Computed values

ZnSnN₂ [P3m1]; a calculation of effective masses (r²SCAN on HSE06's structure, without spin-orbit coupling); VB1–VB2 splitting at the VBM 0.69 eV